First-principles data

When a hydrogen interstitial defect next to chlorine on the carbon site in 4H-SiC (4H polytype, charge -1, spin 1/2, on the hexagonal site of C, about C1 symmetry, nucleus: C with 4 Si at 1.87 to 1.89 Å, 4.39 Å from the atom with the most spin) is calculated with r2SCAN on HSE06 geometries (remark: in a test radical the isotropic part was over 25% off the all-electron value), the isotropic HFCC for ¹³C is 23.8 MHz and the dipolar part of the ¹³C hyperfine interaction, (A∥ − A$_{iso}$)/2 is 1.37 MHz. When a substitutional fluorine atom in diamond (C) (charge 0, spin 3/2, about C3v symmetry, nucleus: C with 4 C at 1.47 to 1.55 Å, 1.47 Å from the atom with the most spin, mean of 3 alike) is calculated with r2SCAN on HSE06 geometries (remark: a state with opposed spins is lower; not HSE06's ground state; in a test radical the isotropic part was over 25% off the all-electron value), the isotropic HFCC for ¹³C is -11.0 MHz and the dipolar part of the ¹³C hyperfine interaction, (A∥ − A$_{iso}$)/2 is 0.52 MHz.